First-principles data

| compound | case | functional | remark | result |
|---|---|---|---|---|
| tetragonal (P42/nmc) Hf0.5Zr0.5O2 with Ca on 6.25% of the cation sites and compensating vacancies on 3.12% of the O sites | clamped to the polar phase's (111) plane at +2% biaxial strain, in its own lowest orientation, one quasi-random Hf15Zr15Ca2O62 cell | HSE06 on r2SCAN+rVV10 geometries | not checked against measurements; the tetragonal cell is distorted, and is tetragonal only on average | calculated band gap (counting any defect levels) 5.47 eV |
| gas-phase ion-pair dissociation e⁻ + H₂NO → HNO⁺ + H⁻ + e⁻ | - | B2GP-PLYP-D3(BJ)//ωB97X-D3(BJ) | not checked against measurements | thermochemical threshold Eth(0 K) 12.24 eV |
| gaseous AlMe2(NH3) | name: amminedimethylaluminium | binary-encounter-Bethe (BEB) theory on Hartree-Fock orbitals with an ωB97M-V threshold | not checked against measurements | electron-impact ionization rate constant (Maxwellian EEDF, Te = 2 eV) 2.2e-15 m³/s; electron-impact ionization rate constant (Maxwellian EEDF, Te = 3 eV) 8.6e-15 m³/s; electron-impact ionization rate constant (Maxwellian EEDF, Te = 5 eV) 3.2e-14 m³/s; electron-impact ionization rate constant (Maxwellian EEDF, Te = 10 eV) 1.2e-13 m³/s |
| amorphous Ta₂O₅ with 4.7 OH/nm² | reaction O-H* + Ru(EtCp)2 → O-Ru(EtCp)* + EtCpH (Ru(EtCp)2 = bis(ethylcyclopentadienyl)ruthenium) at a full inhibitor layer of butylphosphonic acid (bound by BuPO3H2 + OH* → PC4H10O3* + H2O; 4.7 per nm²), less one molecule per cell,, 1.27 nm² cell | HSE06-D3(BJ)//r2SCAN+rVV10 | not checked against measurements; one patch of a glass that a learned potential made; the reference layer relaxed to a lower form; the separated products may be too high; the slab has a lower form | E(separated products) − E(separated reactants) 1.79 eV |
| the gas-phase reaction In(acac) → In + acac | acac: acetylacetonato | PBE0-D3(BJ) | - | In-L bond length in the reactant (L = leaving ligand, bound through O) 2.236 Å; overall Wiberg-Mayer bond order between the leaving ligand and the rest of the complex 0.85; QTAIM charge of the leaving ligand in the reactant -0.76 e; electronic dissociation energy to frozen fragments 446 kJ mol⁻¹ |
| amorphous InGaZnO₄ with 6.9 OH/nm² | reaction C3H9OSi* + H* → C3H10OSi at a full inhibitor layer of (dimethylamino)trimethylsilane (bound by SiMe3(NMe2) + H* → SiC3H9* + C2H7N; 3.4 per nm²), 1.16 nm² cell | transition-state theory on HSE06-D3(BJ)//r2SCAN+rVV10 | r2SCAN+rVV10 missed its lab check on layers' densities and losses; one patch of a glass that a learned potential made; the saddle may be that of another motion; the slab has a lower form | Arrhenius activation energy for the forward reaction (250 °C) 1.55 eV; log10 of the forward rate constant in s⁻¹ at 250 °C -1.6; log10 of the reverse rate constant in s⁻¹ at 250 °C 11.1 |
| phosphosilicate glass (PSG) with P:Si = 1:8 (Si₃₂P₄O₇₄ model) | reaction P-O + HCl → P-Cl + H-O of one molecule with one P-O bond, at one 1.57 Å bond picked as typical, with the attacked P bonded to 4 O, and the leaving O to 1 P and 1 Si at an angle of 122° to the bond | rev-vdW-DF2 on r2SCAN+rVV10 geometries | the same calculation in r2SCAN+rVV10 missed its lab check on reaction energies; the glass is a bond-switching model; other bonds change too | energy change on reaction, starting from the free gas and the gas-free glass (negative when favoured) 1.00 eV |
| bare tetragonal W2N(001), of the β-Mo2N type | surface W atom (bonded to 3 N; 2.2 Å below the surface's top heavy atom; one of 16 alike) | r2SCAN+rVV10 | the surface is metastable, as it has a lower form | minimum W–N bond length 2.14 Å; largest bond length d(W–N) 2.21 Å |
| monoclinic gallium(III) oxide | Ni interstitial | r2SCAN with HSE06 band edges | a lower state may be missing | ZPL for capture of a valence-band hole (initial charge state +1) 2.49 eV; Franck-Condon shift dFC for capture of a hole by a center of charge +1 1.57 eV; spectral width of the emission at T = 300 K (h⁺ capture, initial q = +1) 0.73 eV |
| hydroxylated monoclinic HfO2(-111), with 2.3 terminal OH and 2.3 bridging OH per nm² | N atom (in C4H11HfN2; bonded to 2 C and Hf, and to Hf of the surface; N-C 1.47 to 1.48 Å, N-Hf 2.16 Å, N-surface Hf 2.55 Å) of the adsorbed product of the step O-Hf(NMe2)3* → O-Hf(NMe2)(NMeCH2)* + HNMe2 (earlier: Hf(NMe2)4 binds at O-H and loses NMe2 as HNMe2), coverage 0.76 per nm² | r2SCAN+rVV10 | the product may have lower forms | z coordinate relative to the highest non-hydrogen atom of the slab without adsorbate 0.9 Å |
| Ruddlesden-Popper Sr4Ti3O10 with 2 Al for Ti and 1 O vacancy in 2 formula units | lowest arrangement found, stress-free, space group Amm2, the ideal Ruddlesden-Popper cell's axes a ≤ b | GGA-PBEsol | the same calculation in PBEsol on the r2SCAN+rVV10 structure missed its lab check | ion-clamped dielectric constant in the a direction 4.93; optical dielectric constant along the b axis 4.93; high-frequency dielectric constant along c 4.85 |
| bare Si(100), with buckled dimers (p(2×2)) | intact adsorbed Si(OEt)4, coverage 0.85 per nm² | r2SCAN on r2SCAN+rVV10 geometries | at best metastable, as a reacted form is lower | adsorbate-induced vacuum level shift relative to the adsorbate-free surface -1.17 eV |
| gaseous GeHF2Cl | name: chlorodifluorogermane | ωB97M-V without VV10//ωB97X-D3(BJ) | - | permanent dipole moment (PDM) 2.27 D |
| e + HfF₃(NH₃) → NH₃ + HfF₃+ + 2e (dissociative ionization, gas phase) | - | CCSD(T)//ωB97X-D3(BJ) | not checked against measurements | thermochemical threshold Eth(0 K) 8.92 eV |
| α-quartz SiO2(0001) with 9.7 F per nm² | etch step (*O)2SiF2 + H2O(g) → (*O)SiF2(OH) + *OH (H2O breaking the Si-O back bond), 1.44 nm² cell | r2SCAN+rVV10 | one edge is a state of the slab's back | E_HOMO − E_vac of the slab before reaction -9.36 eV; pre-reaction lowest unoccupied energy level of the slab with respect to vacuum -2.79 eV |
| bare RuAl(110) | surface Al atom (bonded to 6 Ru and 3 Al, and to F of the adsorbate; level with the adsorbate-free surface's top heavy atom) beside reacted ClF3 (split into Cl (on Al and Ru), F (on Al and Ru) and 2 × F (on Al)), coverage 1.00 per nm² | PBEsol ΔSCF on r2SCAN+rVV10 geometries | its lab check passed, but had no case like this; its calibration, in a metal, may not carry over; other products may be lower | Al 2p3/2 BE (vs. EF, one-point calibration to experiment) 72.31 eV |